Cu (R-3m), (0001) surface, 12.4 Å film by LDA (remark: doubtful: it includes the strain energy of another functional's geometry) => γ_surf 1.77 J/m²; vs expt.: Cu (phase not stated): mean surface energy = 1.72 J/m² (at the melting point)
CaCu6O8 (calcium copper oxide) (Fm-3m), Cl_{O} center, 1 in 32 by PBEsol => ΔE_sub 1.57 eV
(1 1 0) ordered Ba0.25Sr0.75S surface (P4/mmm), 15.2 Å film by HISS => IP 5.28 eV
HoTiGe (holmium titanium germanide) (P4/nmm), (0 0 1) surface, 7.6 Å film by r2SCAN (remark: doubtful: the cell isn't fully relaxed) => γ_surf 0.81 J/m²